First-principles data

When GaIr3Se5 (Pmn21) is calculated with r²SCAN+rVV10, the Young's modulus is 201 GPa.
We ran r2SCAN meta-GGA on V2WRh9 (R-3m) and found that its Young's modulus is 388 GPa.
When MnCrO3(OH) (Pm) is calculated with r2SCAN meta-GGA, the Young's modulus is 318 GPa.
When Ca2LaCu6 (P6/mmm) is calculated with r2SCAN meta-GGA, the Young's modulus is 54.3 GPa.